clean (-111)-oriented monoclinic ZrO2 surface, surface Zr atom (bonded to 6 O, and to Cl of the adsorbate; 1.3 Å below the adsorbate-free surface's top heavy atom; one of 4 alike) beside reacted WCl6 (split into Cl5W (on O and Zr) and Cl (on Zr)), areal coverage of 0.75 per square nanometer
functional: r2SCAN ΔSCF on r2SCAN+rVV10 geometries
remark: its lab check passed, but had no case like this; other products may be lower; less sure for a transition metal in a compound
Zr 3d5/2 binding energy shift relative to the substrate peak: 0.00 eV
Zr 3d5/2 core-level shift excluding final-state screening, relative to the same line of the substrate: 0.02 eV
Zr 3d5/2 XPS shift due to final-state effects, measured from the substrate's own peak: -0.02 eV